First-principles data

CaTi2Rh3 [P4/mmm, tetragonal] / PBEsol / shear elastic modulus: 54 GPa / Young's modulus E: 141 GPa
Y3GaC3 [Pmma] / r2SCAN+rVV10 / shear elastic modulus: 55 GPa / Young's modulus E: 138 GPa
Ba16Zr3Ti12IrO48 [R3m, rhombohedral] / r2SCAN / shear elastic modulus: 86 GPa / Young's modulus E: 212 GPa
Mg2CdZnS4 [I-42m, tetragonal] / r2SCAN+rVV10 / shear elastic modulus: 22 GPa / Young's modulus E: 59 GPa
ytterbium dodecaboride [Fm-3m, cubic] / LDA / shear elastic modulus: 198 GPa / Young's modulus E: 459 GPa
half-Heusler NbRuSb [F-43m, cubic] / r2SCAN+rVV10 / shear elastic modulus: 74 GPa / Young's modulus E: 197 GPa
Ta3Ga2 [P4/mbm, tetragonal] / r2SCAN / shear elastic modulus: 120 GPa / Young's modulus E: 300 GPa
ZnMnSn2O6 [R3, rhombohedral] / r2SCAN / shear elastic modulus: 52 GPa / Young's modulus E: 140 GPa
Hf3NbO [Pm-3m, cubic] / r2SCAN / shear elastic modulus: 81 GPa / Young's modulus E: 207 GPa
Ba3GaAs3 [Cmce, orthorhombic] / r2SCAN+rVV10 / shear elastic modulus: 21 GPa / Young's modulus E: 53 GPa
SrSc2Te4 [Pnma] / r2SCAN+rVV10 / shear elastic modulus: 26 GPa / Young's modulus E: 67 GPa
calcium yttrium aluminate [R3m, rhombohedral] / r2SCAN / shear elastic modulus: 31 GPa / Young's modulus E: 88 GPa